Calculated properties

Co₂InBi₂ (P2₁/m); DFT-r2SCAN (remark: doubtful); near-Fermi-level density of states (DOS, window half-width ≈ 0.2 eV) 0.752 states/eV per atom
Pd₅AuP (P4/mmm); DFT-r2SCAN; near-Fermi-level density of states (DOS, window half-width ≈ 0.2 eV) 0.461 states/eV per atom; polycrystalline shear modulus in the Voigt-Reuss-Hill approximation 48.86 GPa; modulus of elasticity (Hill average) 134.2 GPa; elastic stiffness coefficient c11 230.7 GPa; elastic stiffness coefficient c12 170.3 GPa; elastic stiffness coefficient c13 134.6 GPa
In3Sb2As (I4/mmm), +1.6% uniaxial strain along [110]; DFT-PBEsol; near-Fermi-level density of states (DOS, window half-width ≈ 0.2 eV) 0.556 states/eV per atom; strain energy per atom 1.710 meV per atom; uniaxial stress σ (positive in tension) 1.700 GPa
LaNiO₃ (R3̄c), uniaxial [11̄00] strain of +2.4%, laterally clamped; DFT (LDA) (remark: doubtful: the average over energy may be far from the value at the Fermi level itself, and can even change the other way); near-Fermi-level density of states (DOS, window half-width ≈ 0.2 eV) 0.436 states/eV per atom
GeSeTe, sheet, -1% biaxial strain in its plane; DFT-r2SCAN; near-Fermi-level density of states (DOS, window half-width ≈ 0.2 eV) 0.449 states/eV per atom; strain energy per atom 2.453 meV per atom; mean in-plane 2D stress (positive = tensile) -0.935 N/m
TaW₅Nb (Fmm2); DFT-HSE06; near-Fermi-level density of states (DOS, window half-width ≈ 0.2 eV) 0.355 states/eV per atom
Ag2CaSnO4 (P2/m); DFT-PBEsol; near-Fermi-level density of states (DOS, window half-width ≈ 0.2 eV) 0.312 states/eV per atom
Pt₂In (P6₃/mmc), biaxially strained by -2% in the (0001) plane; DFT-PBEsol; near-Fermi-level density of states (DOS, window half-width ≈ 0.2 eV) 0.267 states/eV per atom; strain energy per atom 19.04 meV per atom; average in-plane stress (tensile positive) -9.509 GPa
Zr₃Ni₂Cu (P4/mmm); vdW-DF-cx; near-Fermi-level density of states (DOS, window half-width ≈ 0.2 eV) 1.224 states/eV per atom
W₂Co₂NiRh (C2), biaxially strained by +0.8% in the (001) plane; DFT-HSE06; near-Fermi-level density of states (DOS, window half-width ≈ 0.2 eV) 0.543 states/eV per atom; strain energy per atom 2.844 meV per atom; average in-plane stress (tensile positive) 4.403 GPa
BaSrTiRuO₆ (F4̄3m), uniaxial [111] strain of +4.5%, laterally clamped; DFT-PBEsol; near-Fermi-level density of states (DOS, window half-width ≈ 0.2 eV) 0.271 states/eV per atom; near-E_F spin polarization -65.64 %; maximum local spin moment 1.160 μB; strain energy per atom 22.52 meV per atom; uniaxial stress σ (positive in tension) 12.70 GPa
Ge₂Ga₂Te₅ (P3̄m1), biaxially strained by +1% in the (0001) plane; optB88-vdW; near-Fermi-level density of states (DOS, window half-width ≈ 0.2 eV) 0.334 states/eV per atom
BaIn₃ (Pm3̄m); DFT-r2SCAN; near-Fermi-level density of states (DOS, window half-width ≈ 0.2 eV) 0.587 states/eV per atom; polycrystalline shear modulus in the Voigt-Reuss-Hill approximation 22.08 GPa; modulus of elasticity (Hill average) 54.34 GPa; elastic stiffness coefficient c11 57.58 GPa; elastic stiffness coefficient c12 21.59 GPa; elastic stiffness coefficient c44 25.32 GPa
TaPt₃ (Pm3̄m); DFT (LDA); near-Fermi-level density of states (DOS, window half-width ≈ 0.2 eV) 1.301 states/eV per atom; average electron speed at the Fermi level 2.508 10⁵ m/s; polycrystalline shear modulus in the Voigt-Reuss-Hill approximation 89.46 GPa; modulus of elasticity (Hill average) 245.1 GPa; elastic stiffness coefficient c11 428.5 GPa; elastic stiffness coefficient c12 257.4 GPa
CoCu₂ (P3̄m1); DFT-PBEsol; near-Fermi-level density of states (DOS, window half-width ≈ 0.2 eV) 0.775 states/eV per atom; average electron speed at the Fermi level 3.952 10⁵ m/s; near-E_F spin polarization -54.71 %; maximum local spin moment 1.534 μB
Ti₅FeZn₄ (P4/mmm); DFT (LDA); near-Fermi-level density of states (DOS, window half-width ≈ 0.2 eV) 0.735 states/eV per atom; polycrystalline shear modulus in the Voigt-Reuss-Hill approximation 37.27 GPa; modulus of elasticity (Hill average) 103.2 GPa; elastic stiffness coefficient c11 192.7 GPa; elastic stiffness coefficient c12 124.5 GPa; elastic stiffness coefficient c13 140.7 GPa
Nb5Mo (P-3m1); DFT-HSE06; near-Fermi-level density of states (DOS, window half-width ≈ 0.2 eV) 0.958 states/eV per atom
SrAuAs (P6̄m2), +2.4% (0001) biaxial strain, out-of-plane dimension fixed; HSE03+SOC; near-Fermi-level density of states (DOS, window half-width ≈ 0.2 eV) 0.121 states/eV per atom; strain energy per atom 16.39 meV per atom; average in-plane stress (tensile positive) 4.192 GPa
Ta₃Rh₅ (Cmmm), +2.4% (010) biaxial strain, out-of-plane dimension fixed; mBEEF; near-Fermi-level density of states (DOS, window half-width ≈ 0.2 eV) 0.730 states/eV per atom
SrRhIrGe2 (I-4m2), +1.5% biaxial strain in the (110) plane, other dimensions held; N12; near-Fermi-level density of states (DOS, window half-width ≈ 0.2 eV) 0.305 states/eV per atom; strain energy per atom 5.607 meV per atom; average in-plane stress (tensile positive) 3.423 GPa
UCoAl (P6̄2m); DFT-PBEsol; near-Fermi-level density of states (DOS, window half-width ≈ 0.2 eV) 1.439 states/eV per atom; near-E_F spin polarization 48.40 %; maximum local spin moment 0.953 μB
Cd₄SnS₃Se₂ (I4/mmm), pressurized to 1 GPa; WC; near-Fermi-level density of states (DOS, window half-width ≈ 0.2 eV) 0.127 states/eV per atom
BeCu3Te4 (P-43m); r2SCAN+D3(BJ); near-Fermi-level density of states (DOS, window half-width ≈ 0.2 eV) 0.568 states/eV per atom
Sn₂SiGe₂ (R3m), +2.4% (0001) biaxial strain, out-of-plane dimension fixed; BLYP; near-Fermi-level density of states (DOS, window half-width ≈ 0.2 eV) 0.081 states/eV per atom